formula  symmetry  functional  density of states at the Fermi energy [per eV per atom]
Sc2Mg5Al  Amm2  r2SCAN  0.58
Sr3PtI3  P21/m  r²SCAN+rVV10  0.32
Ti2NbIn2  C2/m  r2SCAN  0.73
Sc4Sb2PSe  P2/m  r2SCAN  0.29
Hg  Im-3m  r2SCAN  0.19
Ba2BiSe4  Pbam  r²SCAN+rVV10  0.66
Ba3Ag4Zn2  C2/m  r2SCAN  0.67
BaIrIn6  P4/mmm  r2SCAN  0.35
Hf3Mn2Pt  P4/mmm  r2SCAN  0.35
CoNi3Ge4  Pm  r2SCAN  0.31
CoPd2Pt8  C2/m  r2SCAN  1.22
Mo2MnSnN  P4/mmm  r2SCAN  0.53
LaSc5In3  P-62m  r2SCAN  0.74
EuPd2In7  I4/mmm  r2SCAN  0.35
Y6Zn2Ga  Immm  r2SCAN  0.77
La2ScS3  P-3m1  r2SCAN  0.54
YZn2Sn  P4/mmm  r2SCAN  0.28
Ni3AuN  Cmmm  r2SCAN  0.68
ordered Ba1.5Ca0.5LaTe3  C2/m  r²SCAN+rVV10  0.40
Pd4Au4Zn  I4/mmm  r2SCAN  0.34
ZrVGe  I4/mmm  r2SCAN  0.34
PdTeS  C2/m  r2SCAN  0.32
MgRh4Ir  C2/m  r2SCAN  1.33
ReB2-type OsB2  -  r2SCAN  0.31